GeAsSe (Pnna, no. 52), oxygen incorporated on the selenium sublattice (OSe), dopant-favourable growth limit, (Δμ_O, Δμ_Se) = (-2.77, -0.43) eV with respect to the elements by r2SCAN+rVV10 with HSE06 band edges (remark: not checked against measurements) → E_f(q = 0, E_F = E_VBM) 0.80 eV, E_f(q = -2, E_F = E_VBM) 5.14 eV, defect formation energy at mid-gap 0.80 eV
Al7BN8 (Cm, no. 8), sodium incorporated on the boron sublattice (NaB), ordered phase of the alloy, optimal growth conditions for incorporation, chemical potentials of -0.03 eV (Na) and -1.72 eV (B) relative to their elemental references by r2SCAN with HSE06 band edges + a polaron self-interaction correction (remark: the host itself is unstable; the chemical potentials are unsure; not converged with the cell's size; not checked against measurements) → E_f(q = -1, E_F = E_VBM) 3.21 eV
alpha-MoTe2, zinc in an interstitial position (Zn_i), growth conditions chosen to minimise the dopant's formation energy, Zn chemical potential -0.71 eV referenced to the element by r2SCAN+rVV10 with HSE06 band edges (remark: a lower state may be missing; not checked against measurements) → E_f(q = +2, E_F = E_VBM) 0.97 eV, E_f(q = +1, E_F = E_VBM) 1.46 eV, E_f(q = 0, E_F = E_VBM) 2.36 eV, defect formation energy at mid-gap 2.06 eV
hexagonal La2O3, chromium incorporated on the lanthanum sublattice (CrLa), μ_i = μ_i(pure element) for every species by HSE06 (remark: a hybrid suits this metal reservoir poorly; not checked against measurements) → E_f(q = -1, E_F = E_VBM) 7.64 eV, E_f(q = -3, E_F = E_VBM) 17.14 eV